At the r2SCAN level, Sr2YPd4Ga3 (space group P-4m2) shows an Y 4d orbital occupancy per atom of 2.0, an occupied Y 4d band center relative to the Fermi level of -2.32 eV, a Pd 4d orbital occupancy per atom of 9.4, an occupied Pd 4d band center relative to the Fermi level of -3.33 eV, a Ga 4s orbital occupancy per atom of 1.3 and an occupied Ga 4s band center relative to the Fermi level of -6.44 eV. At the r2SCAN level, Al3Ag2Ba (space group C2/m, #12) shows a Ba 5p orbital occupancy per atom of 6.0, an occupied Ba 5p band center relative to the Fermi level of -13.81 eV, an Ag 4d orbital occupancy per atom of 9.8, an occupied Ag 4d band center relative to the Fermi level of -5.66 eV, an Al 3p orbital occupancy per atom of 2.4 and an occupied Al 3p band center relative to the Fermi level of -3.31 eV. At the r2SCAN+rVV10 level, trigonal Bi2Ge2Te5 shows a Te 5s orbital occupancy per atom of 1.8, an occupied Te 5s band center relative to the valence band maximum of -11.02 eV, a Te 5p orbital occupancy per atom of 4.3 and an occupied Te 5p band center relative to the valence band maximum of -2.54 eV. According to r2SCAN, AuPt4Pd2 (space group C2/m, #12) has a Pd 4d orbital occupancy per atom of 9.3, an occupied Pd 4d band center relative to the Fermi level of -2.56 eV, a Pt 5d orbital occupancy per atom of 8.9, an occupied Pt 5d band center relative to the Fermi level of -3.12 eV, an Au 5d orbital occupancy per atom of 9.7 and an occupied Au 5d band center relative to the Fermi level of -4.26 eV. According to r2SCAN, Al8Ca3Ba (space group R3m, #160) has a Ba 5p orbital occupancy per atom of 5.9, an occupied Ba 5p band center relative to the Fermi level of -13.41 eV, an Al 3p orbital occupancy per atom of 2.5 and an occupied Al 3p band center relative to the Fermi level of -2.68 eV. At the r2SCAN+rVV10 level, Sr2Sc2Sb2S (space group I4/mmm) shows a S 3p orbital occupancy per atom of 4.8 and an occupied S 3p band center relative to the Fermi level of -5.78 eV. At the r2SCAN level, AlPd5Te (space group P4/mmm, #123) shows a Te 5p orbital occupancy per atom of 4.1 and an occupied Te 5p band center relative to the Fermi level of -4.93 eV. At the r2SCAN level, Bi2YO4F (space group P4/mmm, #123) shows an O 2p orbital occupancy per atom of 5.0, an occupied O 2p band center relative to the valence band maximum of -2.26 eV, a F 2p orbital occupancy per atom of 5.7 and an occupied F 2p band center relative to the valence band maximum of -1.80 eV.